Relaxed structures from a DFT study of the aqueous cleavage of the Ti-O bond of Ti(OH)3-OTi(OH)3 (a cluster model of TiO2) by H2O2 (keeping its O-O bond); 3 further explicit waters

They can include metastable forms and fragments. Learned potentials proposed many of the starting structures.

An intermediate (14 H, 12 O and 2 Ti atoms, singlet), relaxed in B3LYP-D4 in a continuum of water:
28
pbc="F F F"
O -1.492 1.688 -1.257
Ti -1.089 -0.156 -1.291
O -2.415 -1.385 -1.699
O 0.718 -0.634 -1.684
O -0.888 -0.305 0.433
Ti -0.02 0.459 2.011
O -0.351 2.384 1.022
O 0.985 -1.443 2.22
O 1.259 1.3 3.105
O -1.096 -0.319 3.342
O -1.562 0.989 2.939
O -1.252 0.192 -3.573
O 1.449 -2.702 -0.072
O 1.73 0.574 0.54
H -1.67 2.191 -2.066
H -2.767 -1.951 -0.994
H 1.035 -0.59 -2.599
H -0.824 2.278 0.147
H 0.506 -2.075 2.778
H 2.157 1.493 2.802
H -1.234 -0.615 -4.112
H -0.603 0.788 -3.98
H 1.982 1.494 0.366
H 1.514 0.187 -0.344
H 1.241 -2.009 -0.748
H 1.181 -1.927 1.362
H 2.387 -2.911 -0.196
H -0.879 3.006 1.545

An intermediate (14 H, 12 O and 2 Ti atoms, singlet), relaxed in B3LYP-D4 in a continuum of water:
28
pbc="F F F"
O 2.559 1.938 -0.249
Ti 0.836 1.704 -0.86
O -0.543 2.68 -0.007
O 0.409 0.159 -1.916
O 0.569 0.391 0.706
Ti -0.869 -0.713 1.64
O -2.366 -1.773 1.96
O -2.132 0.974 1.164
O -1.447 -1.095 -0.495
O 0.092 -0.929 3.233
O -0.803 0.203 3.276
O 0.327 -2.424 1.112
O 1.7 -2.115 -1.134
O 0.94 2.772 -2.339
H 3.202 2.395 -0.815
H 2.636 -1.923 -0.968
H 0.336 0.284 -2.874
H -2.86 -2.244 1.274
H -1.589 1.707 0.735
H -0.804 -0.677 -1.131
H -1.49 -2.034 -0.731
H 0.455 2.832 -3.175
H 1.437 0.061 0.986
H 0.879 -2.326 0.277
H -2.792 0.723 0.498
H 1.318 -1.267 -1.475
H -0.936 3.417 -0.5
H 0.934 -2.721 1.807

An intermediate (14 H, 12 O and 2 Ti atoms, singlet), relaxed in B3LYP-D4 in a continuum of water:
28
pbc="F F F"
O -1.303 0.307 2.713
Ti -1.323 0.87 -1.319
O -2.603 0.024 -2.332
O -1.896 2.596 -1.686
O -0.627 -0.668 -0.436
Ti 0.899 -1.381 0.123
O 1.113 -0.06 1.524
O 0.33 -3.021 0.762
O 2.994 -1.948 0.876
O 2.088 -0.391 -1.34
O 1.715 -1.787 -1.567
O 0.188 0.843 -2.505
O -2.58 0.939 0.46
O 0.036 1.988 0.157
H -0.382 0.131 2.389
H 3.384 -2.715 0.426
H -1.608 -0.534 3.085
H 1.967 0.078 1.961
H -1.686 3.402 -1.193
H -2.61 -0.943 -2.414
H 3.072 -2.137 1.825
H 0.535 1.336 0.719
H -3.008 1.795 0.616
H 0.37 1.636 -3.032
H 0.949 -3.699 1.071
H -2.13 0.688 1.321
H 0.712 2.508 -0.305
H 1.404 0.146 -1.899

An intermediate (14 H, 12 O and 2 Ti atoms, singlet), relaxed in B3LYP-D4 in a continuum of water:
28
pbc="F F F"
O -1.308 0.66 2.537
Ti -1.531 0.707 -1.38
O -3.039 0.702 -2.422
O -1.094 2.396 -0.928
O -0.781 -0.708 -0.461
Ti 0.789 -1.407 0.085
O 1.088 -0.053 1.424
O 0.244 -2.996 0.828
O 2.911 -1.944 0.698
O 1.833 -0.53 -1.551
O 1.492 -1.952 -1.613
O -0.189 0.436 -2.745
O -2.903 0.614 0.386
O 1.074 2.554 0.638
H -0.42 0.378 2.198
H 3.265 -2.723 0.24
H -1.545 0 3.206
H 1.865 -0.098 2.002
H -0.279 2.543 -0.365
H -3.516 -0.102 -2.682
H 3.079 -2.098 1.642
H 1.885 2.72 0.134
H -3.529 1.353 0.448
H -0.092 1.105 -3.439
H 0.847 -3.701 1.11
H -2.366 0.63 1.23
H 1.126 1.6 0.907
H 1.095 -0.084 -2.126

An intermediate (14 H, 12 O and 2 Ti atoms, singlet), relaxed in B3LYP-D4 in a continuum of water:
28
pbc="F F F"
O 1.423 1.882 -2.349
Ti 0.925 0.287 -1.584
O -0.742 -0.005 -2.472
O 1.969 -0.806 -2.648
O -0.002 1.03 -0.072
Ti -1.233 0.71 1.148
O -0.279 0.934 2.727
O -2.55 1.989 1.425
O -1.539 -1.165 1.264
O -3.282 -1.011 -0.654
O -2.583 0.244 -0.723
O 2.6 0.274 -0.211
O 2.274 0.109 2.408
O 0.521 -1.71 -0.506
H -0.229 -1.67 0.136
H -0.804 -0.73 -3.111
H 2.293 -1.701 -2.472
H -0.694 0.833 3.599
H 1.358 0.431 2.611
H 0.298 -2.421 -1.125
H -2.796 -1.428 0.107
H -1.91 0.103 -1.484
H 3.304 -0.356 -0.428
H 2.462 0.221 0.782
H 2.869 0.717 2.872
H -3.202 2.16 0.729
H -1.455 -1.633 2.108
H 1.003 2.713 -2.078

The products' complex (14 H, 12 O and 2 Ti atoms, singlet), relaxed in B3LYP-D4 in a continuum of water:
28
pbc="F F F"
O 0.245 1 -1.448
Ti 1.782 1.429 -0.572
O 1.885 3.224 -0.98
O 1.853 -0.693 0.051
O 1.592 1.672 1.292
Ti -1.875 -0.688 1.054
O -2.062 0.815 -0.073
O -0.309 -1.746 1.151
O -0.703 0.696 2.22
O -2.916 -0.637 2.607
O -3.452 -1.499 1.577
O -2.243 -1.891 -0.689
O 3.409 0.987 -1.361
O -0.354 -1.451 -2.487
H -0.616 1.012 -0.938
H 2.584 -0.913 0.649
H 1.028 -1.074 0.477
H -2.703 0.73 -0.797
H 2.627 3.783 -0.7
H 0.17 1.029 1.856
H -0.521 0.395 3.124
H 0.378 -2.068 -2.333
H 1.603 2.593 1.598
H -3.115 -1.789 -1.102
H -0.378 -2.639 0.776
H 3.673 0.054 -1.366
H -0.022 -0.573 -2.174
H -1.558 -1.756 -1.414

The reactants' complex (14 H, 12 O and 2 Ti atoms, singlet), relaxed in B3LYP-D4 in a continuum of water:
28
pbc="F F F"
O 1.845 1.839 0.262
Ti 0.326 1.642 -0.867
O 1.183 0.75 -2.267
O -0.311 3.106 -1.812
O -0.767 0.312 -0.453
Ti -1.085 -1.541 -0.203
O -1.45 -1.262 1.642
O -2.79 -1.572 -0.911
O -0.86 -3.381 -0.205
O -0.087 0.713 2.735
O 1.284 0.381 2.429
O -0.092 -1.615 -2.176
O -0.65 2.663 0.892
O 1.128 -1.554 0.433
H 2.682 1.49 -0.083
H -1.057 3.634 -1.49
H -0.605 -0.059 2.336
H -1.49 -2.047 2.211
H -3.285 -0.742 -1.003
H -0.064 -3.918 -0.325
H 0.471 -0.813 -2.348
H 1.518 1.013 1.683
H 1.802 1.155 -2.894
H 0.464 -2.39 -2.347
H -0.533 2.063 1.671
H -0.249 3.509 1.146
H 1.251 -0.95 1.202
H 1.419 -2.425 0.742

An intermediate (14 H, 12 O and 2 Ti atoms, singlet), relaxed in B3LYP-D4 in a continuum of water:
28
pbc="F F F"
O -0.055 -0.216 2.669
Ti 0.782 -1.168 1.293
O -0.261 -2.335 0.678
O 2.348 -1.909 1.931
O 1.231 0.089 -0.148
Ti 0.023 1.053 -1.502
O -0.188 -0.479 -2.39
O 0.818 2.042 -2.826
O 0.588 2.753 -0.235
O -1.559 1.071 -0.133
O -1.778 1.65 -1.448
O -2.643 -1.243 -0.022
O 0.322 2.466 2.382
O 0.101 -3.077 -1.891
H -0.983 -0.378 2.898
H 1.107 2.716 2.891
H 2.583 -2.843 1.816
H -0.076 -1.461 -2.251
H 0.97 2.999 -2.766
H 0.523 2.651 0.762
H 1.441 3.175 -0.416
H -0.045 -2.947 -0.919
H 1.984 0.657 0.096
H -2.053 0.161 -0.139
H -0.656 -3.598 -2.199
H 0.202 1.495 2.545
H -1.822 -1.749 0.218
H -2.904 -1.574 -0.896

An intermediate (14 H, 12 O and 2 Ti atoms, singlet), relaxed in B3LYP-D4 in a continuum of water:
28
pbc="F F F"
O -2.367 2.243 0.017
Ti -1.848 0.489 0.012
O -1.262 0.735 2.109
O -1.03 -1.502 0.35
O 0.108 0.901 -0.278
Ti 1.777 0.102 -1.256
O 2.638 1.637 -0.674
O 3.238 -0.804 -1.928
O 1.531 -1.261 0.132
O 0.331 -0.722 -2.641
O 1.025 0.521 -2.952
O -1.974 0.103 -1.835
O 1.162 -0.241 2.622
O -3.431 -0.28 0.572
H -2.396 2.799 0.811
H 1.812 0.456 2.797
H -0.02 -1.517 0.299
H 3.571 1.763 -0.905
H -1.269 -1.898 1.202
H -0.348 0.389 2.338
H 2.045 -2.076 0.039
H 1.404 -0.608 1.733
H 0.249 1.852 -0.154
H -2.736 -0.411 -2.148
H 3.832 -1.369 -1.412
H -1.874 0.336 2.747
H -3.554 -1.216 0.791
H -0.614 -0.421 -2.389
